Computed values

[DFT (r2SCAN)] vacant O site in a stack of non-crystalline ZrO2 between TiN(001) contacts with 5.2×10¹⁴ more O atoms per cm², interface #2, 7.3 Å from the electrode's outermost atomic layer, in amorphous ZrO2, CN = 3 (Zr), 8.6×10¹³/cm² (remark: one site in one model; the defect moves or rebonds away from this site; includes another atom's leaving its site; only metastable here): defect charge state q at the Fermi level of the electrode = 2 e, number of electrons the electrode gains from the defect, from Bader analysis = 0.69, d_min(Zr–Zr) across the vacancy = 3.61 Å
[transition-state theory on optB88-vdW//r²SCAN+rVV10] pristine (100) surface of TiN, reaction WF6 → WF5* + F* at a full inhibitor layer of aniline (bound by aniline → C6H6N* + ½ H2; 4.5 per nm²), less one molecule per cell,, 1.78 nm² supercell, gas pressure 10 Pa (remark: not checked against measurements; from a constrained structure, not a true saddle; the adsorbed precursor is ionized, so this holds only at about one per cell; the rate leaves out the wait in a deeper state, so may be far too fast; the top may be a constrained point on the way into the layer; with estimated vibrations): Arrhenius activation energy for reaction from the adsorbed state (400 °C) = 0.28 eV, common logarithm of the forward reaction rate coefficient (per second, from the adsorbed state) at 400 °C = 10.1
[LDA on r²SCAN+rVV10 geometries] Al_Hf–V_O pair at the 180° domain wall lying in the (010) plane of the polar o-phase (Pca2₁) of Hf0.5Zr0.5O2, unchanged tetragonal pattern, no offset of the polar layers, alternating (001) cation layers, defect complex of charge +1 at (0, 0, 0) and (0.25, -0.25, 0.25) in the nonpolar parent's unit cell, 3-coordinated O site, one complex per 53 Å² of domain wall (remark: not checked against measurements; the defect partly reverses its neighbours; the wall slides freely from some places; uncorrected for its images' field, which can attract the wall): defect-to-DW binding energy (positive means attraction) = 0.330 eV
[scalar-relativistic MP2] isolated neutral P–Ga atom pair, lowest state found, referenced to the free atoms (remark: not checked against measurements): E_int at R = 1.1 Å = 42.49 eV, E_int at R = 1.2 Å = 27.42 eV, E_int at R = 1.3 Å = 17.26 eV, E_int at R = 1.4 Å = 10.35 eV, E_int at R = 1.5 Å = 5.695 eV, E_int at R = 1.6 Å = 2.635 eV
[DFT (PBEsol)] Nb,N-codoped polar orthorhombic HfO2 (Pca2₁) with Nb on 6.25% of cation sites and N on 3.12% of anion sites, zero external stress, single Hf30Nb2O62N2 SQS cell, lowest-lying free (unconstrained) switching path found, 32-f.u. cell (remark: not checked against measurements): ferroelectric switching barrier = 59.9 meV per formula unit
[HSE06 on r²SCAN geometries] non-crystalline In–Ga–Zn oxide with [In]:[Ga]:[Zn] = 1:3:2, O atom (bonded to 2 In and 1 Zn at 1.96 to 2.12 Å), no defects, quench #7 (remark: such values missed their lab check; a learned potential made the glass): ¹⁷O quadrupolar coupling constant C_Q = 6.42 MHz
[ωB97M-V//r²SCAN+rVV10] trimethyl(pyrrolidino)silane adsorbed on Si(100)-(2×1), with one Cl on each dimer atom, molecular adsorption, coverage 0.85 nm⁻² (remark: not checked against measurements): adsorbate binding energy Eb (more negative = stronger binding) = -0.58 eV
[ωB97M-V//r²SCAN+rVV10] Hf(NMe2)4 adsorbed on a free monolayer of h-BN, coverage 0.74 per nm², intact (remark: not checked against measurements): adsorbate binding energy Eb (more negative = stronger binding) = -0.78 eV
[ωB97M-V//r²SCAN+rVV10] AlMe3 adsorbed on Ge(100)-(2×1), with one SH and one H on each dimer, and every SH on the same side of the row, molecular adsorption, coverage 0.78 nm⁻² (remark: not checked against measurements; at best metastable, as a reacted form is lower in r2SCAN+rVV10): adsorption energy with respect to half a free trimethylaluminum dimer = -0.29 eV
[transition-state theory on r²SCAN+rVV10 (no better than guessing on published processes)] W(110) (bare) versus β-phase Si3N4(0001) terminated by OH at 6.0 per nm² and NH at 6.0 per nm², initial uptake of tetrakis(dimethylamido)hafnium after the inhibitor 3-hexyne (100 Pa; a layer with a one-molecule gap in each cell wherever it stays), partial pressure of the precursor: 10 Pa (remark: this method missed its lab check on sticking probabilities; first steps on ideal surfaces, not a film's selectivity; the slab has a lower form; this approach missed its lab check on selectivity; uptake on W(110) is rough): log10 of the uptake rate ratio, W(110) versus hydroxyl-terminated Si3N4, 150 °C = -7.4, log10 of the uptake rate ratio, W(110) versus hydroxyl-terminated Si3N4, 250 °C = -8.1, log10 of the uptake rate ratio, W(110) versus hydroxyl-terminated Si3N4, 350 °C = -8.4
[HSE06 on r²SCAN geometries] non-crystalline In–Ga–Zn oxide with [In]:[Ga]:[Zn] = 1:3:6, O atom (bonded to 1 In, 1 Ga and 2 Zn; 3.43 Å from the defect) at interstitial H (charge -1; as a hydroxyl; nearest metals Zn at 2.4 Å, Zn at 2.4 Å, Zn at 2.6 Å, Zn at 2.7 Å and In at 2.7 Å) (remark: such values missed their lab check; a learned potential made the glass; it may ionize in a larger cell; metals trap two of the electrons, and in HSE06 such forms are almost never as stable as charge +1): ¹⁷O quadrupolar coupling constant C_Q = -2.14 MHz
[CCSD(T)//PBE0-D3(BJ)] gas-phase reaction S(OtBu)2 → S(OtBu) + OtBu (remark: not checked against measurements): DH_298 (bond dissociation enthalpy) = 274.0 kJ/mol
[transition-state theory on optB88-vdW//r²SCAN+rVV10] amorphous HfO2 with 6.7 OH per 100 Å² of surface, reaction O-H* + MoO2Cl2 → O-MoO2Cl* + HCl at a full inhibitor layer of ethanol (bound by EtOH + OH* → C2H5O* + H2O; 5.9 per nm²), 1.19 nm² supercell, gas pressure 10 Pa (remark: not checked against measurements; a surface atom is drawn up, over an unknown barrier; from a constrained structure, not a true saddle; one patch of a glass that a learned potential made; the separated products may be too high; the true top may be higher; with estimated vibrations): log10 of the net turnover frequency in s⁻¹ at 250 °C, neglecting competing reactions = -4.8, log10 of the net turnover frequency in s⁻¹ at 400 °C, neglecting competing reactions = -3.9, log10 of the net turnover frequency in s⁻¹ at 550 °C, neglecting competing reactions = -3.3
[DFT (r2SCAN)] hexagonal gallium nitride, Re atom occupying a Ga lattice site, μ_tot(q = +3) = 1 μB, μ_tot(q = +2) = 2 μB: generalized coordinate change ΔQ, charge states +3/+2 = 1.18 amu^½ Å, largest atomic displacement between the +3 and +2 charge states = 0.07 Å
[RPBE + transition-state theory with a kT/h prefactor] regular Al-Sn bond near the interface of amorphous Al2O3 on SnO(001), 0.7 Å into the SnO from interface 1, total charge 0, reaction: Al-Sn + H2O → Al-OH + H-Sn (remark: one path at one site in one model; an end point may not be fully relaxed; the reactants have a lower arrangement; not checked against measurements): log₁₀ of the forward reaction rate (s⁻¹) including zero-point energy at 125 °C = -17.6, log₁₀ of the forward reaction rate (s⁻¹) including zero-point energy at 400 °C = -4.9
[r²SCAN ΔSCF on r²SCAN+rVV10 geometries] pristine copper (111) substrate, surface Cu atom (bonded to 9 Cu, and to F of the adsorbate; level with the adsorbate-free surface's top heavy atom; one of 3 alike) beside intact adsorbed MoF6, adsorbed at an areal density of 1.14/nm² (remark: its lab check passed, but had no case like this): Cu 2p3/2 core-level binding energy (CLBE, Fermi-level reference, aligned to one measured peak) = 932.43 eV, Cu 2p3/2 binding energy shift relative to the substrate peak = -0.37 eV, Cu 2p3/2 initial-state shift vs. the substrate line = -0.42 eV, final-state contribution to the Cu 2p3/2 core-level shift relative to the substrate peak = 0.05 eV
[r²SCAN+rVV10] polar Pca2₁ ZrO2 containing Sm on 12.5% of cation sites together with compensating O-site vacancies on 3.12% of O sites, 0 GPa, Zr28Sm4O62 quasirandom supercell, single configuration (remark: a more distorted form of the stress-free polar phase is lower): crystallographic density = 6.133 g/cc, effective phonon frequency of the polar modes = 274 cm^-1
[HSE06-D3(BJ)//r²SCAN+rVV10] low-cristobalite SiO2(101) with 4.9 single silanol groups per square nanometre, reaction O-SiMe3* + SiH2Cl2 → O-SiH2Cl* + SiMe3Cl (inhibitor's displacement; following O-H* + SiMe3(NMe2) → O-SiMe3* + HNMe2; the grafted Si is bonded to one O of the surface), in-plane supercell area 1.63 nm² (remark: not checked against measurements): ΔE_ads before reaction (negative if bound) = -0.53 eV, reaction energy at the most stable site found, from separated reactants to separated products = 0.00 eV
[scalar-relativistic Hartree-Fock] isolated neutral Ar–As atom pair, lowest state found, impact parameter b = 0, vs. Ecm (remark: not checked against measurements): minimum internuclear distance at a collision energy of 1 eV = 2.647 Å, minimum internuclear distance at a collision energy of 3 eV = 2.237 Å, minimum internuclear distance at a collision energy of 10 eV = 1.661 Å, minimum internuclear distance at a collision energy of 30 eV = 1.343 Å, minimum internuclear distance at a collision energy of 100 eV = 1.032 Å, minimum internuclear distance at a collision energy of 300 eV = 0.753 Å
[r²SCAN+rVV10] fluorinated wurtzite ZnO(10-10), with 11.9 F per nm², reaction Zn(N2H4)* + N2H4(g) → Zn(N2H4)2* at a top Zn atom (originally bonded to 4 F and 1 O), 1.34 nm² cell (remark: not checked against measurements; a state may be metastable; the surface is metastable, as it has a lower form): ligand uptake energy (negative = exothermic) = -1.68 eV
[scalar-relativistic r²SCAN] an isolated pair of neutral Ti and Xe atoms, lowest electronic state found, positive if the Xe end is positive: dipole moment at a separation of 2 Å = 0.76 D, dipole moment at a separation of 2.2 Å = 1.48 D, dipole moment at a separation of 2.4 Å = 1.92 D, dipole moment at a separation of 2.6 Å = 2.04 D, dipole moment at a separation of 2.8 Å = 1.94 D, dipole moment at a separation of 3 Å = 1.68 D
[HSE06 on r²SCAN geometries] low-density non-crystalline InGaZnO4 (mass density 5.24 g/cm³), O atom (bonded to 2 In and 1 Ga; 3.55 Å from the defect) at interstitial H (charge -1; as a hydroxyl; nearest metals Zn at 2.6 Å, In at 2.7 Å, In at 2.7 Å, Ga at 3.0 Å and Ga at 3.3 Å) (remark: such values missed their lab check; a learned potential made the glass; metals trap two of the electrons, and in HSE06 such forms are almost never as stable as charge +1; includes a lasting rearrangement of the glass): ¹⁷O quadrupolar coupling constant C_Q = 5.18 MHz
[scalar-relativistic Hartree-Fock] isolated neutral S–Ba atom pair, lowest state found, referenced to the free atoms (remark: not checked against measurements): E_int at R = 2 Å = 1.454 eV, E_int at R = 2.2 Å = -1.133 eV
[rev-vdW-DF2] Cu in place of one W atom 5.1 Å below the Si-terminated tetragonal WSi2(112) surface: height of the copper atom over the uppermost atoms of the pristine surface = -5.15 Å, Cu off-centering distance = 0.04 Å, d_min(Cu–Si) = 2.58 Å, Bader charge on Cu = -0.01 e, largest atomic displacement in the host lattice = 0.12 Å
[r²SCAN with HSE06 band edges] α-silicon nitride, Ti atom occupying a Si lattice site, Wyckoff 6c, CN = 4 (N), d_avg = 1.74 Å (remark: this method missed its lab check): maximum stable charge state = 0.00 e
[ωB97M-V/SMD//B3LYP-D4] aqueous oxidation of the Si-Si bond of Si(BH3⁻)(SiH3)(OH)-SiH3 (a cluster model of silicon with boron) by peracetic acid, extra explicit H2O: 3, etchant: 1 mol/L, mechanism: one-step oxidation (remark: this method missed its lab check): E_elec(RC) rel. to isolated reactants = -45.8 kJ/mol, electronic energy of the transition state relative to the separated reactants (2 Si-O bonds form, Si-Si breaks, O-O breaks and 5 H transfers) = 47.5 kJ/mol, electronic energy of the post-reaction complex with respect to the separated reactants = -577.3 kJ/mol
[ωB97M-V//ωB97X-D3(BJ)] the gas-phase dissociation SnCl4(OMe2) → SnCl4 + Me2O (remark: not checked against measurements): ΔE_diss(0 K) = 0.40 eV
[transition-state theory with Eckart tunneling on r²SCAN-D4//ωB97X-D3(BJ)] oxidative addition CuI(g) + HCl(g) → CuHClI(g) (remark: the same calculation in ωB97M-V missed its lab check on rates; needs a change of spin, so may be far slower; may be far slower at low pressure; a path in another spin may be far faster): decadic logarithm of the infinite-pressure rate coefficient in cm³ s⁻¹ molecule⁻¹ for the triplet route at 100 °C = -34.7, decadic logarithm of the infinite-pressure rate coefficient in cm³ s⁻¹ molecule⁻¹ for the triplet route at 200 °C = -29.7, decadic logarithm of the infinite-pressure rate coefficient in cm³ s⁻¹ molecule⁻¹ for the triplet route at 300 °C = -26.4, decadic logarithm of the infinite-pressure rate coefficient in cm³ s⁻¹ molecule⁻¹ for the triplet route at 400 °C = -24.1
[ωB97M-V//ωB97X-D3(BJ)] gas-phase dissociative ionization e⁻ + SiCl3(OPh) → SiCl3 + OPh⁺ + 2 e⁻ (remark: not checked against measurements): thermodynamic energy threshold E_thr at 0 K = 12.80 eV
[LAK on r²SCAN geometries] a-GaZnO (Ga:Zn = 1:5), Zn atom (bonded to 4 O; 3.72 Å from the defect) at an O vacancy holding two H (charge +2; as one H on metal and a hydroxyl; the missing O was bonded to 4 Zn; nearest metals Zn at 2.1 Å, Zn at 2.2 Å, Zn at 2.3 Å, Zn at 2.8 Å and Zn at 3.7 Å) (remark: such values missed their lab check; a learned potential made the glass): ⁶⁷Zn NMR quadrupolar coupling parameter C_Q = 21.2 MHz
[DFT (PBEsol)] B at the coherent interface of Rh(111) with Ru(0001), one solute atom per 0.75 nm², matched at 1:1 surface cells, rotated by 0°, Ru strained by -0.6% and -0.6% (remark: the same calculation in r2SCAN missed its lab check; an idealized interface, with no sites tried inside the Ru; the conductor would break within itself first): Δ(2γ_int) per solute atom in the Rice-Wang model, solute on the Ru fracture surface (negative = embrittling) = 0.17 eV
[PBEsol ΔSCF on HSE06 geometries] Al2O3 on the In-terminated InP(001) surface, In atom (bonded to 3 O at 2.06 to 2.35 Å and 2 P at 2.57 to 2.73 Å; 0.3 Å into the InP from the interface) in a stack (remark: atoms' shifts narrowly missed their lab check; one small model of the interface): In 3d core-level shift with respect to the mean binding energy in the InP interior = -0.11 eV, indium 3d binding energy shift excluding final-state effects, measured from the average line inside the InP = -0.59 eV, In 3d final-state shift vs. the mean BE inside the InP layer = 0.48 eV